Simulation summary

[r2SCAN] Au1 Pd2 Zr2 [Cmcm, orthorhombic]: elastic constant (C11) = 220 GPa, elastic constant (C12) = 116 GPa, elastic constant (C13) = 110 GPa, elastic constant (C22) = 241 GPa, elastic constant (C23) = 106 GPa, elastic constant (C33) = 226 GPa